compound & case & method & remark & log10 of the reverse rate constant in s⁻¹ (250 °C) \\
\hline
AlN(0001) with 0.75 ML NH$_2$ + 0.25 ML NH$_3$ on the surface Al atoms & reaction N-H* + HfCpCl3 → N-Hf(C5H5)Cl2* + HCl (HfCpCl3 = trichloro(cyclopentadienyl)hafnium), 1.00 nm² cell, gas at 10 Pa & transition-state theory on HSE06-D3(BJ)//r2SCAN+rVV10 & r2SCAN+rVV10 missed its lab check on sticking probabilities; the adsorbed by-product has given its proton to another atom; the polar slab has an unscreened field & 8.7 \\